Q: What does r²SCAN give for F at the Σ5 (001) twist grain boundary in fcc Rh (0.72 nm² per solute atom) (remark: this method missed its lab check)?
A: The segregation energy from a substitutional site in bulk Rh (negative if bound) (most stable site) is -1.37 eV.